Simulation summary

formula  space group  functional  mean interatomic distance between calcium and its 15 nearest neighbouring atoms [Å]
Ca2Pd2In  C2/c  r²SCAN  3.416